AgIn4 (I4/m), (110)-oriented surface, 4.9 Å thin film
functional: DFT (r2SCAN)
surface energy σ: 0.4 J/m^2

Ti3RhZn2 (P4mm), (110)-oriented surface, 6.6 Å thin film
functional: SevenNet-0 (machine-learned potential)
surface energy σ: 1.4 J/m^2

Mg2Cu (Fddd), (010)-oriented surface, 8.9 Å thin film
functional: PET-OMat-S (machine-learned potential)
surface energy σ: 1.0 J/m^2

CrSi (P4/nmm), (110)-oriented surface, 10.6 Å thin film
functional: DFT (r2SCAN)
surface energy σ: 1.9 J/m^2

Nb3Mo2Ru (Cmmm), (010)-oriented surface, 13.5 Å thin film
functional: r2SCAN+SOC
remark: doubtful: it includes the strain energy of another functional's geometry
surface energy σ: 2.7 J/m^2

Na2PdH6 (Fm-3m), (111)-oriented surface, 4.2 Å thin film
functional: HSE12s
remark: doubtful: it includes the strain energy of another functional's geometry
surface energy σ: 0.2 J/m^2

Zr3Ti3Ge2Si (P-62m), (10-10) surface, 18.2 Å film
functional: hybrid DFT (HSE06)
remark: doubtful: it includes the strain energy of another functional's geometry
surface energy σ: 2.3 J/m^2

ZrCoSi (P21/m), (010) surface, 5.7 Å film
functional: DFT (r2SCAN)
surface energy σ: 2.6 J/m^2